Simulation summary

| formula | system | method | remark | result |
|---|---|---|---|---|
| C2/m β-Ga₂O₃ with 4.17% V-for-Ga substitution (1.6×10²¹ dopants per cm³) | periodic array of neutral dopants, site beside 6 O, at the undoped r2SCAN lattice, site symmetry m, no spin-orbit coupling | HSE06 on r2SCAN geometries | not checked against measurements | magnetic moment per dopant 2 μB; magnetic moment on V 1.86 μB; magnetic moment on V's neighbors -0.03 μB |
| heavily vanadium-doped ZnO (P63mc, 6.25% of the zinc replaced, 2.6×10²¹ dopant atoms/cm³) | periodic array of neutral dopants, at the undoped r2SCAN lattice, no spin-orbit coupling | LAK on r2SCAN geometries | not checked against measurements | magnetic moment per dopant 2.05 μB; magnetic moment on V 1.86 μB; magnetic moment on V's neighbors 0.03 μB |
| cubic BN (F-43m) doped with Ge on 1.56% of the N sites (1.3×10²¹ cm⁻³) | periodic array of neutral dopants, at the undoped r2SCAN lattice, site symmetry 3m, no spin-orbit coupling | r²SCAN | not checked against measurements; another form is close in energy, and other methods may prefer it | magnetic moment per dopant 1 μB; magnetic moment on Ge 0.29 μB; magnetic moment on Ge's neighbors 0.28 μB |
| oxygen-doped AlAs (F-43m) with a dopant concentration of 6.8×10²⁰ atoms/cm³ (3.12% of the arsenic replaced) | periodic array of neutral dopants, at the undoped r2SCAN lattice, site symmetry 3m, no spin-orbit coupling | HSE06 on r2SCAN geometries | not checked against measurements | magnetic moment per dopant 1 μB; magnetic moment on O 0.05 μB; magnetic moment on O's neighbors 0.16 μB |
| GaN:Ca (P6_3mc, N_Ca = 6.1×10²⁰ cm⁻³, substitutional on 1.39% of the Ga sublattice) | periodic array of neutral dopants, at the undoped r2SCAN lattice, no spin-orbit coupling | TASK on r2SCAN geometries | not checked against measurements; its carriers are neither clearly free nor bound | magnetic moment per dopant 0.76 μB; magnetic moment on Ca 0.02 μB; magnetic moment on Ca's neighbors 0.28 μB |
| 2H-WS₂ (space group P63/mmc) doped with 2.3×10²¹ cm⁻³ antimony occupying 6.25% of the sulfur sites | bulk layered crystal, periodic array of neutral dopants, at the undoped r2SCAN+rVV10 lattice, no spin-orbit coupling | HSE06 on r2SCAN+rVV10 geometries | not checked against measurements; unreliable, as the coarse k-mesh may polarize the carriers falsely; its carriers are neither clearly free nor bound | magnetic moment per dopant 0.35 μB; magnetic moment on Sb 0.09 μB; magnetic moment on Sb's neighbors 0.09 μB |
| 2H-stacked MoTe₂ (P63/mmc) in which tin substitutes for 4.17% of the molybdenum atoms (impurity density 5.4×10²⁰ cm⁻³) | bulk layered crystal, periodic array of neutral dopants, at the undoped r2SCAN+rVV10 lattice, no spin-orbit coupling | r2SCAN on r2SCAN+rVV10 geometries | not checked against measurements | magnetic moment per dopant 2 μB; magnetic moment on Sn -0.01 μB; magnetic moment on Sn's neighbors -0.04 μB |
| BP (F-43m) with O on 3.12% of the P sites (1.3×10²¹ cm⁻³) | periodic array of neutral dopants, at the undoped r2SCAN lattice, site symmetry 3m, no spin-orbit coupling | r²SCAN | not checked against measurements | magnetic moment per dopant 1 μB; magnetic moment on O 0.04 μB; magnetic moment on O's neighbors 0.32 μB |
| cubic BN (F-43m) doped with Si on 3.12% of the N sites (2.7×10²¹ cm⁻³) | periodic array of neutral dopants, at the undoped r2SCAN lattice, site symmetry 3m, no spin-orbit coupling | TASK on r2SCAN geometries | not checked against measurements; another form is close in energy, and other methods may prefer it | magnetic moment per dopant 1 μB; magnetic moment on Si 0.22 μB; magnetic moment on Si's neighbors 0.29 μB |
| germanium-doped AlAs (F-43m) with a dopant concentration of 6.8×10²⁰ atoms/cm³ (3.12% of the arsenic replaced) | periodic array of neutral dopants, at the undoped r2SCAN lattice, no spin-orbit coupling | LAK on r2SCAN geometries | not checked against measurements | magnetic moment per dopant 0.11 μB; magnetic moment on Ge 0.02 μB; magnetic moment on Ge's neighbors 0.00 μB |
| GaAlAs₂ (space group P-4m2) in which C replaces 3.12% of the Ga atoms (3.4×10²⁰ cm⁻³) | ordered alloy, periodic array of neutral dopants, at the undoped r2SCAN lattice, no spin-orbit coupling | TASK on r2SCAN geometries | not checked against measurements | magnetic moment per dopant 0.47 μB; magnetic moment on C 0.08 μB; magnetic moment on C's neighbors 0.09 μB |
| AlN:Te (P6_3mc, N_Te = 6.7×10²⁰ cm⁻³, substitutional on 1.39% of the N sublattice) | periodic array of neutral dopants, at the undoped r2SCAN lattice, site symmetry m, no spin-orbit coupling | TASK on r2SCAN geometries | not checked against measurements | magnetic moment per dopant 1 μB; magnetic moment on Te 0.00 μB; magnetic moment on Te's neighbors 0.16 μB |